Calculated properties

Within PET-MAD-S 1.6 (machine-learned potential), Sn4SSeTe2 [R-3m, #166] is found to have a ΔE$_f$ of -0.33 eV/atom.
Within DFT (LDA), BiTiSe$_2$ [P$\bar{6}$m2] is found to have a ΔE$_f$ of -0.83 eV/atom.
Within MACE-MPA-0 (machine-learned potential), MgLaPd2Ge [I-4m2] is found to have a ΔE$_f$ of -0.72 eV/atom.
CaSrS$_2$O$_8$ [P$\bar{3}$m1] was studied in DFT (r2SCAN), where its ΔE$_f$ equals -2.37 eV/atom.
SnZr3SeTe7 [Pm] was studied in DFT (r2SCAN) (remark: doubtful: it includes the strain energy of another functional's geometry), where its ΔE$_f$ equals -0.87 eV/atom.
Within DFT-PBEsol, Ga$_2$CaS$_2$Te$_2$ [C2] is found to have a ΔE$_f$ of -0.85 eV/atom.
ZnAg$_2$SiSe$_4$ [Pmn2$_1$] was studied in mBEEF, where its ΔE$_f$ equals -0.40 eV/atom.
Within RPA@r²SCAN, TlCr$_2$ [I4/mmm] is found to have a ΔE$_f$ of 0.51 eV/atom.
Within PET-OMAD-S (machine-learned potential), In$_4$SbBi$_3$ [P$\bar{4}$3m] is found to have a ΔE$_f$ of 0.02 eV/atom.
Within MACE-MPA-0 (machine-learned potential), MnMoCr$_2$ [R$\bar{3}$m] is found to have a ΔE$_f$ of 0.10 eV/atom.
Within DFT (r2SCAN), InNaRb$_2$Br$_4$ [P2/m] is found to have a ΔE$_f$ of -1.69 eV/atom.
Within DFT-PBEsol, In$_4$PBiSb$_2$ [Amm2] is found to have a ΔE$_f$ of -0.03 eV/atom.